Computed values

Q: What does r2SCAN ΔSCF on r2SCAN+rVV10 geometries give for a surface O atom (bonded to Si, and to Hf of the adsorbate; 0.3 Å below the adsorbate-free surface's top heavy atom) beside reacted Hf(OEt)4 (turned into C8H21HfO4 (with H from the slab, on O)) on α-cristobalite SiO2(101) with 4.9 single silanols per nm² (coverage 0.61 per nm²) (remark: its lab check passed, but had no case like this; other products may be lower)?
A: The O 1s core ionization energy (relative to the vacuum level of the surface with no adsorbate, calibrated using one experimental peak) is 535.94 eV, the O 1s binding energy shift relative to the substrate peak is -2.03 eV, the O 1s core-level shift excluding final-state screening, relative to the same line of the substrate is -1.45 eV and the screening component of the substrate-referenced oxygen 1s binding-energy shift is -0.58 eV.

Task: estimate the PBEsol ΔSCF on r2SCAN+rVV10 geometries result for a surface O atom (bonded to H and 2 Al, and to Ti of the adsorbate; donating 2 H bonds to O; level with the adsorbate-free surface's top heavy atom; one of 3 alike) beside intact adsorbed TiBr4 on hydroxylated α-Al2O3(0001) surface with 15.3 bridging OH groups per nm² (adsorbate coverage of 0.73 per nm²) (remark: its lab check passed, but had no case like this).
Answer: O 1s core ionization energy (relative to the vacuum level of the surface with no adsorbate, calibrated using one experimental peak) 535.96 eV and O 1s binding energy shift relative to the substrate peak 1.62 eV

Task: estimate the r2SCAN ΔSCF on r2SCAN+rVV10 geometries result for a surface O atom (bonded to Hf, and to Hf of the adsorbate; level with the adsorbate-free surface's top heavy atom) beside the adsorbed product of the step O-H* + HfCl4 → O-HfCl3* + HCl on OH-terminated amorphous HfO2 (6.7 OH nm⁻²) (adsorbate coverage of 0.84 per nm²) (remark: its lab check passed, but had no case like this; one small patch, and a learned potential made the glass; the product may have lower forms).
Answer: O 1s core ionization energy (relative to the vacuum level of the surface with no adsorbate, calibrated using one experimental peak) 534.69 eV, O 1s binding energy shift relative to the substrate peak 0.34 eV, O 1s core-level shift excluding final-state screening, relative to the same line of the substrate 0.07 eV and screening component of the substrate-referenced oxygen 1s binding-energy shift 0.27 eV

Q: What does r2SCAN ΔSCF on r2SCAN+rVV10 geometries give for an O atom (in O2; bonded to O, and to Ru of the surface) of reacted O3 (split into O (on Ru) and O2 (on Ru)) on Ru(0001), with a quarter layer of O in hcp hollows (2×2) (coverage 0.99 per nm²) (remark: other products may be lower)?
A: The O 1s core-level binding energy relative to E_F (calibrated against one experimental peak) is 530.38 eV.

Q: What does PBEsol ΔSCF on r2SCAN+rVV10 geometries give for a surface O atom (bonded to H and Ga, and to Ru of the adsorbate; donating an H bond to O; 0.4 Å below the adsorbate-free surface's top heavy atom) beside intact adsorbed RuO4 on amorphous InGaZnO4 with 6.9 OH per nm² (coverage 0.86 per nm²) (remark: its lab check passed, but had no case like this; one small patch, and a learned potential made the glass; the surface is metastable, as it has a lower form; less sure, as electrons probably drifted into a level that the hole pulls down)?
A: The O 1s core ionization energy (relative to the vacuum level of the surface with no adsorbate, calibrated using one experimental peak) is 536.16 eV and the O 1s binding energy shift relative to the substrate peak is 1.51 eV.

Q: What does HSE06 ΔSCF on r2SCAN+rVV10 geometries give for an O atom (bonded to C and Si; one of 3 alike) of intact adsorbed Si(OEt)4 on bare Si(100), with buckled dimers (p(2×2)) (coverage 0.85 per nm²) (remark: its lab check passed, but had no case like this; at best metastable, as a reacted form is lower)?
A: The O 1s core ionization energy (relative to the vacuum level of the surface with no adsorbate, calibrated using one experimental peak) is 538.06 eV.

Task: estimate the r2SCAN ΔSCF on r2SCAN+rVV10 geometries result for a surface O atom (bonded to 3 Ti; accepting an H bond from N; 0.1 Å below the adsorbate-free surface's top heavy atom; one of 3 alike) beside reacted Mo(NMe2)4 (turned into C8H27MoN4 (with H3 from the slab, on O)) on TiN(111) slab capped by a complete O plane in place of the next N plane, with one O–H bond per three capping O atoms (adsorbate coverage of 1.08 per nm²) (remark: its lab check passed, but had no case like this; an idealized termination; other products may be lower).
Answer: O 1s core-level binding energy relative to E_F (calibrated against one experimental peak) 530.17 eV

Task: estimate the r2SCAN ΔSCF on r2SCAN+rVV10 geometries result for an O atom (in C2F3O2, which has no bond to the surface; bonded to C; accepting an H bond from N; one of 2 alike) of reacted CF3COOH (split into C2F3O2 (with no bond to the surface) and H (on N)) on (0001) face of beta-Si3N4 bearing 6.0 NH2 and 6.0 NH species per square nanometre (adsorbate coverage of 0.67 per nm²) (remark: its lab check passed, but had no case like this; other products may be lower).
Answer: O 1s core ionization energy (relative to the vacuum level of the surface with no adsorbate, calibrated using one experimental peak) 535.19 eV

Q: What does RPBE ΔSCF on r2SCAN+rVV10 geometries give for an O atom (bonded to C; one of 3 alike) of intact adsorbed Mo(CO)6 on bare Mo(110) (coverage 0.89 per nm²) (remark: its lab check passed, but had no case like this; partly dissociated, with a bond stretched by over 18%; a charge-transfer final state, so the main line may lie higher)?
A: The O 1s core-level binding energy relative to E_F (calibrated against one experimental peak) is 532.57 eV.